evGW0@r2SCAN gives potassium indium tungstate (KInW₂O₈) (P-3m1, No. 164) a calculated bandgap energy of 7.10 eV.
HISS gives ordered PbSe₀.₅Te₀.₅ (P4/nmm, No. 129) (ε_biax = +1.6% in the (001) plane) (remark: without LO-TO splitting) a highest optical phonon frequency at Γ of 130 cm^-1.
MACE-MPA-0 (machine-learned potential) predicts that CaAuGe (P6₃/mmc, No. 194) has an enthalpy of formation of -0.68 eV/atom.
HSE06 predicts that Mg₂In (P-62m, No. 189) (remark: doubtful: it includes the strain energy of another functional's geometry) has an enthalpy of formation of -0.12 eV/atom.
DD-RSH-CAM gives Ba₃OSe₂ (P-3m1, No. 164) (in the Ba₃OS₂ lattice) a calculated direct band gap of 3.322 eV.
LDA predicts that Pb2SnBr6 (R-3m) has a volume per atom of 32.0 Å³/atom.
r2SCAN+SOC predicts that Ca₄Au₄AsP₃ (Fmm2, No. 42) has a DOS near E_F (about ±0.4 eV) of 0.215 states/eV per atom and a mixing enthalpy with respect to P-6m2 CaAuAs and P-6m2 CaAuP of -0.043 meV per atom.
r2SCAN gives Mg4S3Te (R3m) an enthalpy of formation of -1.46 eV/atom.